| crystal | space group | case | method | remark | result |
|---|---|---|---|---|---|
| tetragonal BaSr3Sn4O12 | P-42m | - | PBEsol | - | calculated VBM–CBM gap 1.30 eV |
| rhombohedral In2AlGaS6 | R3 | substitutional Cd impurity at the In site (site 1 of 2), on 1 of 6 sublattice sites | SCAN | doubtful: it includes the strain energy of another functional's geometry | substitution energy 1.48 eV |